DFT results

Within r2SCAN, the (10-11) surface of AlSnO3 (P-31m) (10.8 Å film) is found to have an electron affinity of 5.2 eV.
Within PBEsol, the point defect P_Se in a sheet of MoSSe (1 in 12) is found to have an electron affinity of 5.4 eV.
The (110) surface of Al₂Sr₃Ge₄ (C2/m) (3.9 Å film) was studied in HSE12, where its electron affinity equals 2.4 eV.
Within rVV10, a free-standing 2D crystal of CeH₂P₂O₆ (P3̄m1) (3 layers) is found to have an electron affinity of 5.4 eV.
The (11-20) surface of SrPtO3 (R-3) (11.1 Å film) was studied in HISS, where its electron affinity equals 3.1 eV.
Within r2SCAN+D3(BJ), a free-standing 2D crystal of diindium trisulfide (In₂S₃) (Cmc2₁) (1 layer) is found to have an electron affinity of 4.7 eV.
Within LDA+SOC, the (100) surface of ordered GaP₀.₆As₀.₄ (Imm2) (3.9 Å film) is found to have an electron affinity of 3.9 eV.
Within TASK, the (110) surface of Sc4SbBi3 (P2/c) (10.6 Å film) is found to have an electron affinity of 3.8 eV.
A sheet of CrGe2F6 (P-1) (1 layer) was studied in HISS, where its electron affinity equals 1.2 eV.
The (010) surface of NbVO5 (P21/m) (7.4 Å film) was studied in r2SCAN+D3(BJ), where its electron affinity equals 5.0 eV.
Within mBEEF, a neutral S-on-Se antisite (site 2 of 2) in a sheet of Zr3S2Se4 (27-atom cell) is found to have an electron affinity of 5.3 eV.
Within HISS+SOC, the (010) surface of RbC (Pnma) (11.7 Å film) is found to have an electron affinity of 0.6 eV.
Within r2SCAN+D4, the (100) surface of ordered Cd₀.₆Zn₀.₄S (C2) (17.9 Å film) is found to have an electron affinity of 4.9 eV.
A sheet of BiSeBr (P63mc) (4 layers) was studied in r2SCAN+D3(BJ) (remark: doubtful), where its electron affinity equals 6.0 eV.
Within SCAN+rVV10, the (010) surface of Cd₂BaCs₂Te₄ (C2/m) (9.4 Å film) is found to have an electron affinity of 2.6 eV.
Within HISS, the (010) surface of InGaS2 (C2/c) (11.9 Å film) is found to have an electron affinity of 5.3 eV.
Within PBEsol, the (100) surface of scandium orthoniobate (ScNbO₄) (C2/m) (12.3 Å film) is found to have an electron affinity of 4.5 eV.
The (010) surface of TiAl₂SrO₆ (C2/c) (11.0 Å film) was studied in r2SCAN, where its electron affinity equals 3.8 eV.
Within r2SCAN+rVV10, the (100) surface of Hg₂BeTe₃ (Cmc2₁) (19.6 Å film) is found to have an electron affinity of 4.0 eV.
Within HSE06, the (100) surface of Al6PAs5 (C2) (6.0 Å film) is found to have an electron affinity of 4.9 eV.
The (112̄0) surface of SnMn₂F₆ (P3̄1m) (8.3 Å film) was studied in r2SCAN, where its electron affinity equals 2.3 eV.
Within LDA, the (112̄0) surface of Pb₃MgS₄ (R3̄m) (8.1 Å film) is found to have an electron affinity of 3.5 eV.
The (110) surface of titanium(IV) oxide-II (3.5 Å film) was studied in r2SCAN, where its electron affinity equals 4.4 eV. As measured, TiO2 (phase not stated) has an electron affinity of 4.8 eV (single crystal, (110) face, derived from measured work function minus bulk Fermi level depth, UPS and conductivity).
The point defect C_B in a sheet of boron monoselenide (BSe) (1 in 32) was studied in HISS (remark: doubtful), where its electron affinity equals 2.8 eV.
The (110) surface of AgLa₂P₂O (C2/m) (4.0 Å film) was studied in r2SCAN, where its electron affinity equals 2.0 eV.
Within PBEsol, the (10-10) surface of ScGaN2 (R-3m) (3.6 Å film) is found to have an electron affinity of 3.5 eV.
A film with its surfaces parallel to the (110) planes of iron tetraphosphide (FeP₄) (about 9 Å thick, with As for the outermost P) was studied in LDA, where its electron affinity equals 4.5 eV.
The (010) surface of VMgO₃ (Cmcm) (20.3 Å film) was studied in LDA, where its electron affinity equals 4.0 eV.
The (112̄0) surface of GaYN₂ (P3m1) (5.3 Å film) was studied in HSEsol, where its electron affinity equals 2.3 eV.
Within HSE06, the (110) surface of Co3In2O8 (C2/m) (9.9 Å film) (remark: doubtful) is found to have an electron affinity of 4.6 eV.
The (001) surface of VK₂Br₆ (C2/m) (11.8 Å film) was studied in HISS (remark: doubtful: this k-mesh is coarse for a metal), where its electron affinity equals 4.9 eV.
Within r2SCAN+D4, the (11-20) surface of Hg2Zn2S3Te (P3m1) (8.1 Å film) is found to have an electron affinity of 4.2 eV.